Computed values

At the r²SCAN level, Co24Fe5 (space group I-43m) shows a bulk modulus of 210 GPa.
At the Boltzmann transport with scattering in proportion to the density of states (r²SCAN's bands fitted to HSE06's, with spin-orbit coupling) level, ZnGeAsP (space group I212121) (temperature: 600, bands: hse06, doping: 20) shows a Seebeck coefficient with 10²⁰ electrons per cm³ at 600 K, with scattering in proportion to the density of states of -103 μV/K and a Seebeck coefficient with 10²⁰ holes per cm³ at 600 K, with scattering in proportion to the density of states of 117 μV/K.